| crystal | space group | case | functional | result | experimental value |
|---|---|---|---|---|---|
| monoclinic DyFe₃Ga₉ | C2/m, no. 12 | - | PBE | lattice constant a 5.079 angstrom; unit cell dimension b 12.60 angstrom; c-axis lattice parameter 6.701 angstrom; conventional unit-cell parameter β 110.7 deg | - |
| CaCoO3 | Pm-3m | at 4 GPa | PBEsol | lattice constant a 3.678 angstrom; D_calc 4.907 g cm⁻³; average nearest-neighbor distance 1.991 angstrom; d_min(Ca–first shell) 2.600 angstrom; maximum first-shell bond length around calcium 2.601 angstrom; volume strain εV -2.090 % | CaCoO3 (cubic perovskite, Pm-3m) at ambient pressure: a = 3.734 Å |